Task: estimate the DFT-r2SCAN result for K5Na5Ga2O8 in Pmc21.
Answer: volume 15.5 Å³ per atom

Q: What does a learned potential, on a structure that the potential relaxed and DFT didn't give for BeTc5Mo2B2 in P4/mbm?
A: The volume by a learned potential, on a structure that it relaxed and DFT didn't is 12.12 Å³ per atom, the formation energy by a learned potential, on a structure that it relaxed and DFT didn't is -0.178 eV per atom and the energy above rivals by a learned potential, on a structure that it relaxed and DFT didn't is 128 meV per atom.

Task: estimate the DFT-r2SCAN result for huntite-type yttrium gallium borate.
Answer: static permittivity 14.6

Task: estimate the r2SCAN+rVV10, from the optical spectrum result for BaSb3 in Pm-3m.
Answer: plasma energy of the free electrons 6.57 eV

Task: estimate the DFT-r2SCAN result for MoHf2B2 in Cmmm.
Answer: volume 13.4 Å³ per atom

Task: estimate the vdW-DF-cx result for TlOH in P-3m1.
Answer: net moment 0.00 μB per atom

Task: estimate the DFT-r2SCAN result for RbSbClF5 in Cmcm.
Answer: energy of formation -2.53 eV per atom

Q: What does r2SCAN+rVV10 give for GaCdSbS4 in I-4?
A: The lowest optical vibration at Γ is 11 cm⁻¹ and the highest vibration at Γ, with the longitudinal shift is 359 cm⁻¹.

Task: estimate the r2SCAN with spin-orbit coupling result for InLuNa2O4 in C2/m.
Answer: spin splitting at the valence edge in r2SCAN 0.000 meV, Rashba coefficient of the valence edge in r2SCAN 0.00 eV Å, spin splitting at the conduction edge in r2SCAN 0.000 meV, Rashba coefficient of the conduction edge in r2SCAN 0.00 eV Å and valley splitting of the valence edge in r2SCAN 0.000 meV

Q: What does r2SCAN+rVV10 give for Cd2Ba3As4 in C2/m?
A: The theoretical band gap is 0.00 eV.

Task: estimate the DFT-r2SCAN result for Heusler Rh2LiSi.
Answer: energy of formation -0.88 eV per atom

Q: What does DFT-PBE give for Bi4Li2Na3 in I4/mmm (wavelength: 633, thickness: 10)?
A: The least plasma energy over polarisations is 0.97 eV, the width of the clear window above the lowest plasmon is 0.00 eV, the reflectance at 633 nm is 74 %, the plasmonic quality −ε1/ε2 at 633 nm is 1.65, the lightness L* is 87 and the redness a* is 0.00.

As measured, ZrGe2 (Cmcm) has a superconducting temperature of 0.3 K (oC12 (ZrSi2)).
Q: What does anisotropic Eliashberg theory in r2SCAN give for ZrGe2 in Cmcm?
A: The superconducting temperature by anisotropic Eliashberg theory in r2SCAN is 0.0 K.

Q: What does r2SCAN, of the electrons alone, at long wavelengths give for ScPbAgS3 in Imm2?
A: The refractive index is 2.968 and the birefringence is 0.166.

Measurements on B2S3 (phase not stated) find a band gap of 3.7 eV.
Q: What does DFT-HSE06 give for boron trisulfide in R-3c?
A: The theoretical band gap is 2.32 eV.

Task: estimate the DFT-r2SCAN result for CaTlGa in P-6m2.
Answer: energy of formation -0.46 eV per atom

Q: What does PBEsol, Reuss's bound at 300 K give for AlTiSi in Cmcm?
A: The Reuss bulk modulus at 300 K by PBEsol is 120.8 GPa.

Q: What does DFT-r2SCAN give for BiTlNa2 in Fm-3m?
A: The volume is 27.9 Å³ per atom.

Q: What does r2SCAN, from the Fermi surface give for Lu3Ni4Ir2B3 in C222?
A: The mean plasma frequency is 1.97 eV.

Task: estimate the DFT-r2SCAN result for LaSiH in Cmcm.
Answer: density 5.10 g/cm³ and states at Fermi level 0.15 per eV per atom

Q: What does DFT-r2SCAN give for Pb3SnSiS7 in P63?
A: The net moment is 0.00 μB per atom.

Q: What does r2SCAN+rVV10 give for PbGaO4B in Pnma?
A: The density is 6.93 g/cm³ and the cohesive energy is 5.54 eV/atom.

Task: estimate the DFT-r2SCAN result for nitrate of potash in C2/c (remark: without LO-TO splitting).
Answer: top optical phonon 1418 cm⁻¹

Task: estimate the r2SCAN+rVV10 result for Na2TlInBr4 in Amm2.
Answer: volume 29.6 Å³ per atom

Q: What does RPBE against the same mixture give for NiNdAs in P63/mmc (compare: mixture)?
A: The energy in RPBE above the mixture of its competing phases is -8 meV per atom.

Q: What does DFT-r2SCAN give for BiHgCa2As in Cmc21?
A: The density is 6.63 g/cm³, the energy above competing phases is 8 meV/atom, the cohesive energy is 2.84 eV/atom and the states at Fermi level is 0.00 per eV per atom.

Task: estimate the DFT-r2SCAN result for CrScB4 in P6/mmm.
Answer: energy of formation -0.65 eV per atom

Task: estimate the DFT-PBEsol result for TcRe in Pmma.
Answer: resistivity at 300 K 14.6 μΩ cm

Q: What does r2SCAN+rVV10 give for Sn3ScSbTe3 in Pm-3m?
A: The largest atomic moment is 0.31 μB, the magnetisation is 0.02 T, the size of the spin polarisation at Fermi level is 28 % and the lead of parallel spins over the best other order is 12 meV per magnetic atom.

Task: estimate the DFT-r2SCAN result for La3B2N3 in Cm.
Answer: volume 16.1 Å³ per atom

Q: What does DFT-r2SCAN give for Be3Cu in Pm-3n?
A: The density is 4.20 g/cm³, the energy above competing phases is 144 meV/atom and the states at Fermi level is 0.22 per eV per atom.

Task: estimate the DFT-r2SCAN result for Ti2PbSrO6 in Pmc21.
Answer: volume 12.3 Å³ per atom